DFT results

According to rev-vdW-DF2, the (010) surface of IrSi (space group Pnma) (axes: 5.6 × 3.3 × 6.3 Å) (remark: not checked against measurements) has a γ_surf of 2.13 J m⁻².
At the r2SCAN-D4//ωB97X-D3(BJ) level, gaseous Rh(C4H6) (name: (butadiene)rhodium) (remark: not checked against measurements) shows an IP_vert of 6.44 eV, a first adiabatic ionization energy of 6.16 eV and a vertical electron affinity (VEA) of 0.53 eV.